MoCoNiSi$_{3}$ [R3m], (11$\bar{2}$0) face, 5.7 Å slab; DFT-PBEsol; surface energy 2.15 J/m2
HfTa$_{2}$C$_{3}$ [I4/mmm], (001) face, 20.2 Å slab; PET-OMat-S (machine-learned potential); surface energy 1.34 J/m2
NiCuAl$_{2}$ [P4/mmm], (110) face, 8.3 Å slab; DFT-PBE; surface energy 1.26 J/m2
CoTe [P63/mmc], (10-10) surface, 13.3 Å film; PET-OMat-S (machine-learned potential); surface energy 0.52 J/m2